First-principles data

Task: estimate the r²SCAN+rVV10//rev-vdW-DF2 result for the reaction MoO2(C2H5)F* → MoO2F* + C2H5* on Mo(110) (remark: the same calculation in rev-vdW-DF2 missed its lab check).
Answer: reaction barrier measured from the adsorbed reactant 0.36 eV

Q: What does transition-state theory on HSE06-D3(BJ)//r²SCAN+rVV10 give for the reaction [C2H5O]* + MoF6 → F* + [C2H5O]MoF5 at a full inhibitor layer of ethanol (bound by EtOH + OH* → C2H5O* + H2O; 5.4 per nm²) on OH-terminated amorphous Al2O3 (7.2 OH nm⁻²) (1.11 nm² cell, gas at 10 Pa) (remark: not checked against measurements; a higher saddle may lie on the way; from a constrained structure, not a true saddle; one patch of a glass that a learned potential made; the slab has a lower form; with estimated vibrations)?
A: The Arrhenius activation energy for reaction from the adsorbed state (400 °C) is 0.36 eV, the log10 k_fwd (k_fwd in s⁻¹, adsorbed reactant) at 400 °C is 10.5, the log10 of the rate constant of the reverse reaction in s⁻¹ at 400 °C is 1.8 and the log10 γ (γ = reaction probability per collision) at 400 °C is -5.1.

Task: estimate the optB88-vdW//rev-vdW-DF2 result for the reaction CH3* → CH2* + H* on Al-terminated RuAl(100) precovered with 5.6 CH3 per nm² (1.07 nm² cell) (remark: the same calculation in rev-vdW-DF2 missed its lab check on clean surfaces' barriers; the layer rearranges into a higher form than its reference, and a lower one may exist).
Answer: reaction barrier measured from the adsorbed reactant 1.77 eV

Q: What does r²SCAN+rVV10 give for perovskite SrTiO3 with 1 La for Sr and 1 N for O in 4 formula units (lowest arrangement found, stress-free, space group P1) (remark: not checked against measurements)?
A: The maximum oxygen offset with respect to its site in the ideal structure is 0.32 angstrom and the maximum nitrogen offset with respect to its site in the ideal structure is 0.10 angstrom.

Task: estimate the ωB97X-D3(BJ) result for gaseous HfCp(NH2)⁺ (doublet, cation of: amido(cyclopentadienyl)hafnium).
Answer: shortest central atom–ligand distance d(Hf–C) 2.372 angstrom, longest center-to-ligand Hf–C distance 2.510 angstrom, Hf-N internuclear distance 1.992 angstrom and Cp(centroid)–Hf–N angle 132 deg

Task: estimate the LDA result for wurtzite Al0.67Sc0.33N with Be on 18.8% of the cation sites and compensating vacancies on 6.25% of the N sites (stress-free, one quasi-random Al23Sc16Be9N45 cell) (remark: not checked against measurements).
Answer: unit-cell dimension a 3.286 angstrom and c lattice parameter 4.660 angstrom

Q: What does HSE06 give for NiPd2Te2 (Ibam) (r2SCAN structure, axes c < a < b)?
A: The average carrier speed at the Fermi level is 5.48 ×10⁵ m/s.

Task: estimate the ωB97X-D3(BJ) result for gaseous GeMe3Cl⁻ (doublet, in loosely held pieces, anion of: chlorotrimethylgermane) (remark: the ion is at best metastable).
Answer: Hirshfeld charge on Ge 0.22 e, Hirshfeld charge on Cl -0.75 e, spin population (Hirshfeld) of the germanium atom 0.71 and spin population (Hirshfeld) of the chlorine atom 0.00

Task: estimate the r2SCAN result for oxygen interstitial defect in amorphous In-Ga-Zn oxide of metal composition In:Ga:Zn = 2:1:1 (at a site where it rests at charge 0 as a peroxide ion, with O bonded to In at 2.25 Å, In at 2.34 Å, and O bonded to In at 2.23 Å, In at 2.29 Å, In at 2.30 Å, Fermi level at the conduction band minimum, against ½O2) (remark: a learned potential made the glass; not checked against measurements, and a related check on crystals missed; a single hole may be bound too weakly; one site in one model; a lower form of another sort isn't counted).
Answer: formation energy in charge state -1 0.31 eV

Q: What does harmonic transition-state theory on r²SCAN+rVV10//rev-vdW-DF2 give for the elementary step CH2NH2* + * → CH2* + NH2* on Ru(10-11) (remark: the same calculation in rev-vdW-DF2 missed its lab check on barriers)?
A: The log10 k_fwd (s⁻¹) at 200 °C is 2.7, the log10 k_fwd (s⁻¹) at 300 °C is 4.6, the log10 k_fwd (s⁻¹) at 400 °C is 6.0 and the log10 k_b (s⁻¹ per site, unit coverages) at 300 °C is -3.4.

Q: What does LAK on r²SCAN geometries give for an O atom (neighbours Ga at 1.88 Å (which has 5 O), Zn at 2.01 Å (4 O), Zn at 2.02 Å (4 O), Ga at 2.07 Å (4 O); 2.43 Å from the defect) at interstitial H (charge -1; as H on metal; nearest metals Ga at 1.5 Å, Zn at 2.6 Å, Ga at 3.0 Å, Ga at 3.0 Å and Ga at 3.1 Å) in amorphous In-Ga-Zn oxide (In:Ga:Zn = 1:3:2) (remark: such values missed their lab check; a learned potential made the glass; usually not the lowest form at this charge)?
A: The ¹⁷O C_Q is -2.24 MHz and the EFG asymmetry parameter η is 0.58.

Q: What does harmonic transition-state theory on rev-vdW-DF2 give for Rh(CH2CHCHCH2)* + O* → Rh* + CH2CHCHCH2O* on Rh(111) (remark: this method missed its lab check on barriers; the saddle is only one stage's, and another may be higher; DFT didn't follow the whole path)?
A: The log10 of the forward rate constant in s⁻¹ at 200 °C, per site at unit coverages is -3.3, the log10 of the forward rate constant in s⁻¹ at 300 °C, per site at unit coverages is -0.6, the log10 of the forward rate constant in s⁻¹ at 400 °C, per site at unit coverages is 1.3 and the log10 k_b (s⁻¹ per site, unit coverages) at 300 °C is 6.6.

Task: estimate the ωB97M-V//ωB97X-D3(BJ) result for gaseous Nb(NMe2)3 (name: tris(dimethylamido)niobium) (remark: a ground state's spin is unsure).
Answer: Nb 4d AO contribution to the excess-electron MO (optimized anion) 95 % and √⟨r²⟩ of the excess-electron orbital at the anion's equilibrium structure 1.4 angstrom

Task: estimate the PBEsol result for CaNi2Si (#194) (remark: not checked against measurements).
Answer: (ρ₀λ)_a, constant mean free path 7.15 ×10⁻¹⁶ Ω m², (ρ₀λ)_c, constant mean free path 31.6 ×10⁻¹⁶ Ω m² and ρλ averaged over directions at constant λ 9.63 ×10⁻¹⁶ Ω m²

Task: estimate the LC-ωPBE-D3(BJ)/SMD//B3LYP-D4 result for the aqueous cleavage of the Si-N bond of Si(NH2)2(OH)-NHSiH3 (a cluster model of silicon nitride) by water (helped by H2PO4⁻) (3 further explicit waters, etchant at 1 mol/L, associative path) (remark: this method missed its lab check; in ωB97M-V/SMD it lies below a neighboring minimum, so is no barrier from that side).
Answer: ΔG(TS4) vs. separated reactants (H transfer, 25 °C) -35.1 kJ mol⁻¹

Task: estimate the ωB97M-V//ωB97X-D3(BJ) result for gaseous Al(OEt)3 (name: triethoxoaluminium) (remark: not checked against measurements).
Answer: IP_vert 10.11 eV, adiabatic ionization energy (AIE) 9.31 eV, adiabatic electron affinity (EA_a) 0.02 eV and anion vertical detachment energy 1.16 eV